First-principles data

compound & case & functional & remark & core-level Si 2p3/2 binding energy (from the vacuum level of the adsorbate-free surface, calibrated to one measured line) [eV] & core-level Si 2p3/2 binding-energy shift (relative to the substrate's own line) [eV] \\
\hline
Si(100)-(2×1), with one NH2 and one H on each dimer, and every NH2 on the same side of the row & Si atom (bonded to 4 F, and to N of the surface) of intact adsorbed SiF4, coverage 0.85 per nm² & PBEsol ΔSCF on r2SCAN+rVV10 geometries & its lab check passed, but had no case like this & 107.91 & 4.53 \\
clean β-Si$_3$N$_4$(0001) slab & Si atom (in SiH3; bonded to 3 H, and to N of the surface) of reacted Si2H6 (split into SiH2 (on N and Si), H (on Si) and SiH3 (on N and Si)), coverage 0.67 per nm² & HSE06 ΔSCF on r2SCAN+rVV10 geometries & its lab check passed, but had no case like this; the surface is metastable, as it has a lower form; other products may be lower & 107.53 & 0.72 \\